DFT results

Crystal, Space group, Functional, Result
L12 Pd3Cu, -, vdW-DF2, density of states within about 0.2 eV of the Fermi energy 1.158 states/eV per atom; polycrystalline shear modulus in the Voigt-Reuss-Hill approximation 31.31 GPa; Young's modulus E in the Hill approximation 86.26 GPa; stiffness matrix element C11 140.9 GPa; stiffness matrix element C12 105.7 GPa; stiffness matrix element C44 46.04 GPa
Hf2SnN MAX phase, P6_3/mmc, TM, density of states within about 0.2 eV of the Fermi energy 0.374 states/eV per atom
ScHfP2, R-3m, HSE06, density of states within about 0.2 eV of the Fermi energy 0.299 states/eV per atom; mean Fermi speed 7.929 10⁵ m/s
Nb3Ti3Ge2Si, P-62m, LDA, density of states within about 0.2 eV of the Fermi energy 0.764 states/eV per atom
SrAu4Sb, F-43m, PBEsol, density of states within about 0.2 eV of the Fermi energy 0.340 states/eV per atom; polycrystalline shear modulus in the Voigt-Reuss-Hill approximation 26.08 GPa; Young's modulus E in the Hill approximation 72.30 GPa; stiffness matrix element C11 134.8 GPa; stiffness matrix element C12 91.05 GPa; stiffness matrix element C44 29.35 GPa
TiVP, Pmmn, HSE03, density of states within about 0.2 eV of the Fermi energy 0.465 states/eV per atom
La2RuP, Amm2, BEEF-vdW, density of states within about 0.2 eV of the Fermi energy 0.804 states/eV per atom; mean Fermi speed 2.631 10⁵ m/s
TaIr3Al2, P4/mmm, revTPSS, density of states within about 0.2 eV of the Fermi energy 0.259 states/eV per atom